Simulation summary

atomic N adsorbed on bare α-quartz SiO2(0001), closed by siloxane bridges, coverage 0.70 per nm², reacted: NO (with O from the surface, on Si) by r2SCAN+rVV10 (remark: not checked against measurements; other products may be lower) -> adsorption energy of the reacted state relative to the gas-phase molecule (negative if exothermic) -0.31 eV
HBr on clean Si(100)-p(2×2) with buckled dimers, coverage 0.85 per nm², reacted: split into Br (on Si) and H (on Si), 1 Br-H bond opened by ωB97M-V//r2SCAN+rVV10 (remark: the same calculation in r2SCAN+rVV10 missed its lab check) -> adsorption energy of the reacted state relative to the gas-phase molecule (negative if exothermic) -3.10 eV